| Compound | Case | Method | Remark | Result |
|---|---|---|---|---|
| methyl-functionalized amorphous SiO2 (model of SiOCH) with 2.8 Si-CH3/nm² and 1.4 OH/nm² | reaction O-H* + Hf(OiPr)4 → O-Hf(OiPr)3* + iPrOH (Hf(OiPr)4 = tetraisopropoxohafnium), 1.45 nm² supercell, gas pressure 10 Pa | transition-state theory on optB88-vdW//r²SCAN+rVV10 | r2SCAN+rVV10 missed its lab check on sticking probabilities; one patch of a glass that a learned potential made; the slab may have a lower form | log10 of the net rate per site in s⁻¹, ignoring competing reactions (150 °C) 4.1; log10 of the net rate per site in s⁻¹, ignoring competing reactions (250 °C) 4.1; log10 of the net rate per site in s⁻¹, ignoring competing reactions (350 °C) 4.0; log10 of the net rate per site in s⁻¹, ignoring competing reactions (450 °C) 4.0 |
| bare Mo(110) | reaction ZnEt2 → C4H9Zn* + H* (by C-H scission; ZnEt2 = diethylzinc) at a full inhibitor layer of aniline (bound by aniline → C6H6N* + ½ H2; 2.6 per nm²), 1.54 nm² cell, gas at 10 Pa | transition-state theory on rev-vdW-DF2//r²SCAN+rVV10 | not checked against measurements; assumes that the H is carried off; its electronic state is in doubt; the inhibitors move aside, over an unknown barrier; with estimated vibrations | log10 of the net rate per site in s⁻¹, ignoring competing reactions (150 °C) -17.6; log10 of the net rate per site in s⁻¹, ignoring competing reactions (250 °C) -14.2; log10 of the net rate per site in s⁻¹, ignoring competing reactions (350 °C) -11.9 |
| bare Cu(111) | reaction RuO4 → RuO3* + O* at a full inhibitor layer of ethanol (bound by EtOH → C2H5O* + ½ H2; 4.7 per nm²), 1.48 nm² cell, gas at 10 Pa | transition-state theory on r²SCAN+rVV10 | not checked against measurements; from a constrained structure, not a true saddle; the inhibitors move aside, over an unknown barrier; the product can fall back, so it assumes a further step that takes 1 s; with estimated vibrations | log10 of the net rate per site in s⁻¹, ignoring competing reactions (150 °C) -2.2; log10 of the net rate per site in s⁻¹, ignoring competing reactions (250 °C) -1.6; log10 of the net rate per site in s⁻¹, ignoring competing reactions (350 °C) -1.2 |
| bare tungsten(110) | reaction Ta(NtBu)(NMe2)3 → Ta(NtBu)(NMe2)2* + NMe2* (Ta(NtBu)(NMe2)3 = (tert-butylimido)tris(dimethylamido)tantalum) at a full inhibitor layer of aniline (bound by aniline → C6H6N* + ½ H2; 2.0 per nm²), 1.48 nm² supercell, gas pressure 10 Pa | transition-state theory on r²SCAN+rVV10 | not checked against measurements; the product can fall back, so it assumes a further step that takes 1 s; with estimated vibrations | log10 of the net rate per site in s⁻¹, ignoring competing reactions (150 °C) -2.8; log10 of the net rate per site in s⁻¹, ignoring competing reactions (250 °C) -5.9; log10 of the net rate per site in s⁻¹, ignoring competing reactions (350 °C) -8.0 |
| Co native oxide surface model: wurtzite CoO(0001), 5.7 OH/nm², all bridging | reaction [C2H3O2]* + MoO2Cl2 → Cl* + [C2H3O2]MoO2Cl* at a full inhibitor layer of acetic acid (bound by AcOH + OH* → C2H3O2* + H2O; 5.7 per nm²), less one molecule per cell,, 1.40 nm² supercell, gas pressure 10 Pa | transition-state theory on r²SCAN+rVV10 | not checked against measurements; from a constrained structure, not a true saddle; the product can fall back, so it assumes a further step that takes 1 s; with estimated vibrations | log10 of the net rate per site in s⁻¹, ignoring competing reactions (250 °C) -8.7; log10 of the net rate per site in s⁻¹, ignoring competing reactions (400 °C) -6.8; log10 of the net rate per site in s⁻¹, ignoring competing reactions (550 °C) -7.3 |
| dimerized Ge(100)-(2×1) surface saturated with one H atom per dimer atom | reaction Ge-H* + GeH4 → Ge-GeH3* + H2, 1.28 nm² supercell, gas pressure 10 Pa | transition-state theory on rev-vdW-DF2//r²SCAN+rVV10 | this method missed its lab check on sticking probabilities; other bonds change too | log10 of the net rate per site in s⁻¹, ignoring competing reactions (150 °C) -14.6; log10 of the net rate per site in s⁻¹, ignoring competing reactions (250 °C) -11.4; log10 of the net rate per site in s⁻¹, ignoring competing reactions (350 °C) -9.2; log10 of the net rate per site in s⁻¹, ignoring competing reactions (450 °C) -7.6 |
| amorphous Al2O3 with 7.2×10¹⁴ OH/cm² | reaction O-[C4H12NSi]* + MoCp2H2 → O-MoH(C5H5)2* + [C4H12NSi]H (MoCp2H2 = bis(cyclopentadienyl)dihydridomolybdenum) at a full inhibitor layer of bis(dimethylamino)dimethylsilane (bound by SiMe2(NMe2)2 + H* → SiC4H12N* + C2H7N; 1.8 per nm²), 1.11 nm² supercell, gas pressure 10 Pa | transition-state theory on rev-vdW-DF2//r²SCAN+rVV10 | not checked against measurements; from a constrained structure, not a true saddle; one patch of a glass that a learned potential made; the separated products may be too high; the slab has a lower form; the true top may be higher; with estimated vibrations | log10 of the net rate per site in s⁻¹, ignoring competing reactions (150 °C) -31.2; log10 of the net rate per site in s⁻¹, ignoring competing reactions (250 °C) -25.4; log10 of the net rate per site in s⁻¹, ignoring competing reactions (350 °C) -21.4 |
| dimerized Si(100)-(2×1) surface saturated with one H atom per dimer atom | reaction Si-H* + Hf(MeCp)2Me2 → Si-Me* + HfH(MeCp)2Me (Hf(MeCp)2Me2 = dimethylbis(methylcyclopentadienyl)hafnium), 1.18 nm² supercell, gas pressure 10 Pa | transition-state theory on ωB97M-V//r²SCAN+rVV10 | r2SCAN+rVV10 missed its lab check on sticking probabilities; crowded by its periodic images; with estimated vibrations | log10 of the net rate per site in s⁻¹, ignoring competing reactions (150 °C) -9.6; log10 of the net rate per site in s⁻¹, ignoring competing reactions (250 °C) -8.2; log10 of the net rate per site in s⁻¹, ignoring competing reactions (350 °C) -7.2; log10 of the net rate per site in s⁻¹, ignoring competing reactions (450 °C) -6.5 |
| hydroxylated monoclinic ZrO2(-111), with 4.5 bridging OH per nm² | reaction MoCl5 → MoCl4* + Cl* at a full inhibitor layer of trimethoxy(propyl)silane (bound by Si(nPr)(OMe)3 + H* → SiC5H13O2* + CH4O; 2.3 per nm²), 1.33 nm² cell, gas at 10 Pa | transition-state theory on rev-vdW-DF2//r²SCAN+rVV10 | not checked against measurements; a higher saddle may lie on the way; a surface atom is drawn up, over an unknown barrier; from a constrained structure, not a true saddle; other bonds change too; with estimated vibrations | log10 of the net rate per site in s⁻¹, ignoring competing reactions (250 °C) -26.3; log10 of the net rate per site in s⁻¹, ignoring competing reactions (400 °C) -20.6; log10 of the net rate per site in s⁻¹, ignoring competing reactions (550 °C) -16.9 |
| bare ruthenium(0001) | reaction TiCl4 → TiCl3* + Cl* at a full inhibitor layer of aniline (bound by aniline → C6H6N* + ½ H2; 1.9 per nm²), 1.57 nm² supercell, gas pressure 10 Pa | transition-state theory on optB88-vdW//r²SCAN+rVV10 | not checked against measurements; the product can fall back, so it assumes a further step that takes 1 s; with estimated vibrations | log10 of the net rate per site in s⁻¹, ignoring competing reactions (150 °C) 1.1; log10 of the net rate per site in s⁻¹, ignoring competing reactions (250 °C) 1.1; log10 of the net rate per site in s⁻¹, ignoring competing reactions (350 °C) 1.1 |
| amorphous TiO2 with 4.1×10¹⁴ OH/cm² | reaction C5H13O2Si* + H2 → C5H14O2Si + H* at a full inhibitor layer of trimethoxy(propyl)silane (bound by Si(nPr)(OMe)3 + H* → SiC5H13O2* + CH4O; 2.0 per nm²), 1.46 nm² supercell, gas pressure 10 Pa | transition-state theory on optB88-vdW//r²SCAN+rVV10 | r2SCAN+rVV10 missed its lab check on layers' densities and losses; one patch of a glass that a learned potential made; the loss may only thin the layer | log10 of the net rate per site in s⁻¹, ignoring competing reactions (150 °C) -24.5; log10 of the net rate per site in s⁻¹, ignoring competing reactions (250 °C) -19.3; log10 of the net rate per site in s⁻¹, ignoring competing reactions (350 °C) -15.8; log10 of the net rate per site in s⁻¹, ignoring competing reactions (450 °C) -13.2 |
| Cu2O(100) with bridging OH at an areal density of 5.6/nm², standing in for copper's native oxide | reaction [C6H6N]* + Ru(EtCp)2 → EtCp* + [C6H6N]Ru(EtCp) (Ru(EtCp)2 = bis(ethylcyclopentadienyl)ruthenium) at a full inhibitor layer of aniline (bound by aniline + OH* → C6H6N* + H2O; 4.2 per nm²), 1.43 nm² supercell, gas pressure 10 Pa | transition-state theory on HSE06-D3(BJ)//r²SCAN+rVV10 | not checked against measurements; a surface atom is drawn up, over an unknown barrier; from a constrained structure, not a true saddle; the final products' energy is unknown; with estimated vibrations | log10 of the net rate per site in s⁻¹, ignoring competing reactions (150 °C) -64.8; log10 of the net rate per site in s⁻¹, ignoring competing reactions (250 °C) -52.5; log10 of the net rate per site in s⁻¹, ignoring competing reactions (350 °C) -44.1 |